DFT results

compound	case	theory	remark	desorption energy (E_des) of the etch product [eV]
β-ZrF4(100) bearing one additional ZrF4 unit	reaction Zr* + 4 F* → ZrF4(g) at the added Zr atom (originally bonded to 6 F), cell area 1.54 nm²	RPBE//r²SCAN+rVV10	not checked against measurements	-0.21
YF3(010) facet	reaction YCl3* → Y vacancy + YCl3(g) at a top Y atom (originally bonded to 8 F), cell area 1.66 nm²	r²SCAN+rVV10	not checked against measurements	6.31
non-crystalline HfOF2	reaction HfCl4* → Hf vacancy + HfCl4(g) at a top Hf atom (originally bonded to 6 F), cell area 1.39 nm²	ωB97M-V//r²SCAN+rVV10	not checked against measurements; a state may be metastable; one site of one small amorphous model	2.55
HfF4(100) facet	reaction Hf(CO)* + 4 F* → Hf vacancy + HfF4(CO)(g) at a top Hf atom (originally bonded to 6 F), cell area 1.52 nm²	ωB97M-V//r²SCAN+rVV10	not checked against measurements	3.86
NiCl2(10-14)	reaction Ni(C2H5)2* → Ni vacancy + Ni(C2H5)2(g) at a top Ni atom (originally bonded to 5 Cl), 1.44 nm² cell	rev-vdW-DF2//r²SCAN+rVV10	not checked against measurements; includes a rearrangement of the surface; its electronic state is in doubt	2.05
amorphous HfO2 with 6.7 F per nm²	reaction HfCl* + 3 F* → Hf vacancy + HfF3Cl(g) at a top Hf atom (originally bonded to 5 F and 1 O), 1.19 nm² cell	RPBE//r²SCAN+rVV10	not checked against measurements; one patch of a glass that a learned potential made; the surface is metastable, as it has a lower form	1.26
anatase TiO2(101) covered with 10.3 F per nm²	reaction Ti(CH3)2* + 2 F* → Ti vacancy + TiF2(CH3)2(g) at a top Ti atom (originally bonded to 4 O and 2 F), cell area 1.16 nm²	HSE06-D3(BJ)//r²SCAN+rVV10	not checked against measurements; a state may be metastable	3.58
clean m-ZrO2(-111)	reaction Zr(HCOO)4* + 4 H* (on O) → Zr vacancy holding 4 H + Zr(HCOO)4(g) at a top Zr atom (originally bonded to 6 O), cell area 1.33 nm²	ωB97M-V//r²SCAN+rVV10	not checked against measurements; a state may be metastable	6.31